First-principles data

Crystal  Case  Method  Highest ν_harm [cm^-1]
aqueous [W(OH)2(H2O)4]²⁺  octahedral, triplet  B3LYP-D4/C-PCM with no outer waters  3797
[Al(C3H2O4)2(H2O)2]- in aqueous media  octahedral, singlet, ligand bound by 4 carboxyl O; ligand, in any protonation state: malonate  B3LYP-D4/C-PCM with no outer waters  3814
aqueous [Mn(SO4)(H2O)5]  octahedral, sextet, ligand bound by 1 sulfuryl O; ligand, in any protonation state: sulfate  B3LYP-D4/C-PCM with no outer waters  3833
[Sn(C2H6O7P2)(H2O)3] dissolved in water  roughly square pyramidal, singlet, ligand bound by 2 phosphoryl O, protonated at alcohol O and phosphoryl O ×2; ligand, in any protonation state: 1-hydroxyethane-1,1-diphosphonate  B3LYP-D4/C-PCM with no outer waters  3840
[Ga(C2H3O3)(H2O)4]2+ cation in aqueous media  octahedral, singlet, ligand bound by 1 alcohol OH and 1 carboxyl O, protonated at coordinated alcohol O; ligand, in any protonation state: glycolate  B3LYP-D4/C-PCM with no outer waters  3788
aqueous [Ru(C5H5N)(H2O)5]³⁺  octahedral, doublet, ligand bound by 1 ring N; ligand, in any protonation state: pyridine  B3LYP-D4/C-PCM with no outer waters  3789
[WO(O2)2(OH)(H2O)]- in aqueous media  distorted pentagonal bipyramidal, singlet, ligand bound by 4 O; ligand, in any protonation state: peroxide  B3LYP-D4/C-PCM with no outer waters  3832
[Fe(C2H6O7P2)(H2O)4] dissolved in water  octahedral, quintet, ligand bound by 2 phosphoryl O, protonated at alcohol O and phosphoryl O ×2; ligand, in any protonation state: 1-hydroxyethane-1,1-diphosphonate  B3LYP-D4/C-PCM with no outer waters  3836